Calculated properties

When the (110) surface of SnVO4 (Cmmm) (ending in O over Sn, from the bulk band edges) is calculated with r2SCAN+U, the ionization energy is 7.55 eV.
We ran r2SCAN with HSE06 band edges on O vacancy in BaLu2O4 (Pnma) (site 4c at 0.07 0.25 0.57) (remark: further charges may be stable) and found that its unpaired electrons (charge +2) is 0.00, its unpaired electrons (charge +1) is 1 and its unpaired electrons (charge 0) is 0.00.
When a neutral Al vacancy in A15 Nb3Al (Pm-3n) (Al-rich) is calculated with r²SCAN, the defect formation energy is 4.01 eV.
When migration of the B interstitial in fluorite-type calcium fluoride (triply positive) is calculated with RPA+ on HSE06's orbitals (remark: 1 of the search's elastic bands or relaxations gave no result, which could hide a lower path; this method missed its lab check), the migration barrier (in all three dimensions) is 0.88 eV.
When migration of the S interstitial in BeCdS₂ (No. 26) (path: the easiest) is calculated with HSE06 on a learned potential's paths, the migration barrier is 0.68 eV.
When O_F in IrYF₆ (No. 148) (in the growth that favours it most) is calculated with r2SCAN with HSE06 band edges (remark: further charges may be stable), the formation energy with Fermi level in mid gap is 1.42 eV.
We ran PBE0 on the Ba_Hf–Mg_Hf complex in monoclinic hafnia (No. 14) (remark: the host may rearrange around Ba_Hf–Mg_Hf(-2)) and found that its metastable transition level above valence band (-2/-3) is 3.04 eV.
When NbNdNaKO₅(101) (No. 129) (top layer half a plane of Na, then half a plane of Na and 2 O, from the bulk band edges) is calculated with r²SCAN (remark: 4f levels left out), the electron affinity is 0.61 eV.
When the (010) surface of MnInF3 (P-1) (ending in 2 F over Mn, from the bulk band edges) is calculated with HSE, the electron affinity is 2.36 eV.
We ran r²SCAN on Ag2CdSiS4 (Pmn21) and found that its volume is 22.2 Å³/atom.
When K₃NpO₄(OH)₂·2H₂O(010) (No. 14) (top layer H, then KO) is calculated with r²SCAN, the surface energy is 0.26 J/m2.
When Si on V's site in AgZnVO4 (I-4) is calculated with r2SCAN with HSE06 band edges (remark: further charges may be stable), the transition level above valence band (0/-1) is 1.41 eV and the transition level below conduction band (0/-1) is 2.35 eV.
We ran r²SCAN on Nb₃Si₂(201) (No. 127) (top layer Si, then Nb) and found that its tensile surface stress averaged over directions is 2.0 N/m.
When the Li_Zn–W_In complex in IGZO (No. 10) (an ordered alloy) is calculated with HSE (remark: W_In(+3) may not be converged), the binding energy (positive if they attract) (Li_Zn(-1) + W_In(+3) → Li_Zn–W_In(+2)) is 1.04 eV.
We ran r²SCAN on Mo₂MgSi₂(100) (No. 127) (top layer Mg, then Si) and found that its work function is 3.35 eV.
When the (011) surface of ThSe2 (Pnma) (ending in Se over Se and Th, from the bulk band edges) is calculated with HSE, the electron affinity is 4.51 eV.
When F_O in CsTa₃O₁₂Se₂ (No. 164) (site 6i at 0.17 0.83 0.39) is calculated with HSE, the transition level above valence band (+1/0) is 4.13 eV and the transition level below conduction band (+1/0) is 0.01 eV.
We ran HSE on the Mg_Si–Liᵢ complex in alpha-quartz silicon dioxide (No. 154) (remark: the host may rearrange around Mg_Si–Li_i(+2)) and found that its net spin moment (charge +2) is 1 μB.
When O_S in indium(III) sulfide (No. 167) (in the growth that favours it most) is calculated with r2SCAN with HSE06 band edges (remark: further charges may be stable), the formation energy with Fermi level at valence band top (charge +4) is -0.61 eV, the formation energy with Fermi level at valence band top (charge +2) is 0.47 eV and the formation energy with Fermi level at valence band top (charge 0) is 0.90 eV.
When Ag₄ScY₃(100) (No. 123) (top layer half a plane of Ag, then Y₃Sc) is calculated with r²SCAN, the work function is 3.80 eV.
When VCdCuO₄(111) (No. 63) (top layer half a plane of Cd, then O) is calculated with r²SCAN, the outer atoms move out from slab middle (Cd) is -0.57 Å.
We ran r²SCAN on ordered Sn₀.₂₅Ge₀.₇₅(100) (No. 115) (top layer 2 Ge, then SnGe and, on the other side, top layer SnGe, then 2 Ge) and found that its mean surface energy is 1.00 J/m² and its mean tensile surface stress averaged over directions is -0.1 N/m.
We ran r²SCAN on the (010) surface of Fe2Al3Si3 (P21/c) (ending in Al over Fe4Al4Si6) and found that its surface energy is 1.52 J/m2.
When InTmBa₂Se₅(100) (No. 36) (top layer half a plane of InTmBa2Se5, then InTmBa2Se5, from the bulk band edges) is calculated with HSE (remark: 4f levels left out), the ionization energy is 5.28 eV.
When wurtzite mercuric selenide(21-30) (top layer HgSe, then HgSe) is calculated with r2SCAN+rVV10, the tensile surface stress averaged over directions is 0.1 N/m.
We ran r2SCAN with HSE06 band edges on Hoᵢ in CuHoS₂ (No. 62) (in the growth that favours it most) and found that its formation energy with Fermi level at valence band top (charge +3) is -0.52 eV, its formation energy with Fermi level at valence band top (charge +2) is 1.14 eV, its formation energy with Fermi level at valence band top (charge +1) is 3.29 eV and its formation energy with Fermi level at valence band top (charge 0) is 5.66 eV.
We ran r²SCAN on the (10-11) surface of NiCu3 (R-3m) (ending in half a plane of Cu over Cu and Ni) and found that its moment within spheres of topmost atoms (Ni) is 0.56 μB.
When δ-tungsten(VI) oxide(010) (top layer 2 O, then W₂O₄, from the bulk band edges) is calculated with HSE, the ionization energy is 8.88 eV.
When Sn_Mg in SnMg₂SiAs₄ (No. 82) (site 2a at 0 0 0, in the growth that favours it most) is calculated with r2SCAN+rVV10 with HSE06 band edges, the formation energy with Fermi level at valence band top (charge +2) is -1.07 eV, the formation energy with Fermi level at valence band top (charge +1) is 0.13 eV, the formation energy with Fermi level at valence band top (charge 0) is 1.48 eV, the formation energy with Fermi level at valence band top (charge -1) is 3.50 eV, the formation energy with Fermi level at valence band top (charge -2) is 5.20 eV and the formation energy with Fermi level at valence band top (charge -3) is 7.62 eV.
We ran HSE on La_Ca in CaSrTeSe (No. 160) and found that its transition level above valence band (+1/0) is 2.37 eV and its transition level below conduction band (+1/0) is 0.04 eV.
We ran r²SCAN on potassium scandium molybdate(0001) (No. 164) (top layer half a plane of KO₂, then Mo) and found that its surface energy is 0.24 J/m2.
We ran r2SCAN with HSE06 band edges on Co_Mg in NbMg₂LaN₄ (No. 31) (in the growth that favours it most) and found that its formation energy with Fermi level in mid gap is 1.62 eV.